Calculated properties

[r2SCAN] interstitial N2 molecule in a-InGaZnO of composition In:Ga:Zn = 5:1:6, charge 0, as an N2 molecule, with N bonded to Zn at 2.49 Å, and N bonded to no metal (remark: a learned potential made the glass): N–N bond length = 1.096 Å, highest defect-mode frequency in the harmonic, fixed-host approximation = 2362 cm⁻¹, average partial charge of that nitrogen from Bader analysis = -0.04 e